Calculated properties

crystal, system, functional, remark, initial-state Zn 1s binding-energy shift (relative to its element's mean in the defect-free film) [eV], initial-state Zn 1s binding-energy shift (relative to the same atom without the defect) [eV]
"gallium zinc oxide (amorphous, 2 Ga per 1 Zn)", "Zn atom (bonded to 4 O; 3.29 Å from the defect) at interstitial H (charge -1; as a hydroxyl; nearest metals Zn at 2.2 Å, Zn at 2.5 Å, Ga at 2.5 Å, Ga at 2.7 Å and Ga at 2.7 Å)", r2SCAN, "not checked against measurements; a learned potential made the glass; the structure isn't a minimum in HSE06; metals trap two of the electrons; includes a lasting rearrangement of the glass; without the cell's charged background, about 0.2 eV higher per unit of positive charge; with the core hole its sign may differ", 0.37, -0.01
"gallium zinc oxide (amorphous, 1 Ga per 5 Zn)", "Zn atom (bonded to 4 O; 3.48 Å from the defect) at an O vacancy (charge +2; the missing O was bonded to 1 Ga and 2 Zn; nearest metals Zn at 1.8 Å, Zn at 1.8 Å, Ga at 2.9 Å, Zn at 3.1 Å and Zn at 3.5 Å)", r2SCAN, "not checked against measurements; a learned potential made the glass; without the cell's charged background, about 0.2 eV higher per unit of positive charge; with the core hole its sign may differ", -0.20, -0.11